Computed values

formula	space group	system	method	remark	result	observed
LuInO3	Ibca	temperature: 300	r2SCAN	-	maximum directional lattice thermal conductivity at 300 K from the Boltzmann transport equation with r2SCAN 10.95 W/(m K); mean κ_lat at 300 K with no phonon–isotope scattering (r2SCAN phonon BTE) 10.36 W/(m K); 4ph scattering rate Γ_4ph normalised by the total rate for heat-carrying modes at 300 K (BTE with r2SCAN force constants) 3.1 %; thermal-conductivity-weighted median phonon mean free path at 300 K from r2SCAN BTE calculations 113.1 nm; r2SCAN-BTE κl ∥ a at 300 K 10.95 W/(m K); lattice thermal conductivity along the b axis at 300 K (BTE, r2SCAN) 10.39 W/(m K)	-
CdZnTe2	I-42d	-	r2SCANh	-	static dielectric constant ε0 10.2	-
Mg4VO5	R-3m	temperature: 300	Boltzmann equation in the hybrid HSE06	-	phonon ⟨Γ/ω⟩ at 300 K (HSE06, BTE) 0.77 %; wave-like tunneling fraction of κL at 300 K from the Boltzmann transport equation with HSE06 2.08 %	-
Ti4SiC2	Cmcm	(131) surface	r2SCAN	-	surface energy γ 2.27 J/m^2	-
Ti2SiN	P6_3/mmc	-	r2SCAN	-	electron–phonon coupling constant times mean square phonon energy in r2SCAN 431 meV²; α²F-weighted log-average phonon energy from r2SCAN 30.4 meV; Jd (clean limit) 0.00 MA/cm²	-
Nb2AuAl3 (10-10)	P6_3/mmc	-	r2SCAN+rVV10	-	E_vac − EF 4.26 eV	-
Hf4AlP	I422	(332) surface	r2SCAN	-	surface energy γ 2.16 J/m^2	-
β-Ca2SiO4	-	-	r2SCAN	-	crystallographic density Dx 3.33 g/cm³; E_compound − E_competing phases 14 meV/atom; E_coh per atom 6.20 eV per atom	density 3.28 g/cm³ (β, 293 K)
MgTi3N4	Cmmm	-	r2SCAN	-	r2SCAN Fermi-surface spread of the superconducting gap Δk, including any spin-orbit correction 62 %; clean-limit London penetration depth (r2SCAN, with any spin-orbit correction) 49 nm; r2SCAN superconducting coherence length in the clean limit, including any spin-orbit correction 85 nm; product λ⟨ω²⟩ of EPC constant and mean square phonon frequency in r2SCAN, with any SOC correction 1100 meV²; logarithmic moment ω_log of the Eliashberg spectral function at the r2SCAN level, after any spin-orbit correction 32.6 meV; Jd (clean limit) 49 MA/cm²	-
PbSn3Se4	Pm	-	r2SCAN+rVV10	-	bulk modulus K 32 GPa	-
Ba3ZnTa2O9	P-3m1	-	r2SCAN	-	r2SCAN-BTE κl ∥ a at 300 K 5.04 W/(m K); lattice thermal conductivity along the b axis at 300 K (BTE, r2SCAN) 5.04 W/(m K); phonon thermal conductivity along the c axis at 300 K from r2SCAN Boltzmann transport calculations 4.17 W/(m K); thermal-conductivity-weighted median phonon mean free path at 300 K from r2SCAN BTE calculations 10.2 nm; mean κ_lat at 300 K with no phonon–isotope scattering (r2SCAN phonon BTE) 4.77 W/(m K); 4ph scattering rate Γ_4ph normalised by the total rate for heat-carrying modes at 300 K (BTE with r2SCAN force constants) 8.2 %	thermal conductivity 3.9 W/(m K) (complex perovskite, ceramic)
PbNd2Si2Se8 (11-1)	C2/c	-	r2SCAN+rVV10	4f levels left out	E_vac − E_VBM 5.50 eV	-